compound; symmetry; theory; result
Rb2NaMoOF5; Fmm2; r²SCAN+U; average electron effective mass 12.00 m_0
SrSbSe2F; P4/nmm; r²SCAN+rVV10; "−Re(ε)/Im(ε) at a wavelength of 633 nm 0.05; fraction of incident sunlight absorbed by an opaque specimen 50 %; visible transmittance T_vis at a film thickness of 10 nm 43 %; spectral extent of optical hyperbolicity 0.19 eV; average imaginary part of the interband relative permittivity (800–2500 nm) 29"
La3Y2TaN6 (lanthanum yttrium tantalum nitride); C2/m; r2SCAN; "unscreened free-carrier plasma energy ħω_p 4.09 eV; minimum principal-axis bare plasma energy ħω_p,min 4.00 eV; position of the lowest plasmon resonance 12.98 eV; fraction of incident sunlight absorbed by an opaque specimen 60 %; visible transmittance T_vis at a film thickness of 10 nm 70 %; spectral extent of optical hyperbolicity 0.00 eV"
RbNaInF5; C2/c; r2SCAN; "effective mass of holes in the a direction 9.2 m_0; m*_h,b 18 m_0"
Zr-Ta-Ru compound ZrTaRu2; Fm-3m; r2SCAN; "free-carrier plasma frequency 5.17 eV; root mean square (RMS) electron velocity on the Fermi surface 4.63 ×10⁵ m/s; ρ_0λ product 9.61 ×10⁻¹⁶ Ω m²; spin polarization of the current 9 %"
BiIn3Te6 (bismuth indium telluride); P2_1/m; r²SCAN+rVV10; "shear modulus of elasticity 10.9 GPa; Young's modulus (Y) 28.5 GPa; Poisson's ratio 0.31; mass density 6.66 g cm⁻³; bulk modulus of elasticity 22.7 GPa; universal anisotropy 3.3"
alpha-InCl; P213; r²SCAN+rVV10; "pressure coefficient of the band gap dE_g/dP -149 meV/GPa; calculated band gap volume deformation potential 3.01 eV; calculated hydrostatic deformation potential of the lowest direct gap (dE/d ln V) 3.05 eV; bulk modulus of elasticity 20.3 GPa"
Ba2BN2H; Pnma; r2SCAN; E_f -1.08 eV atom⁻¹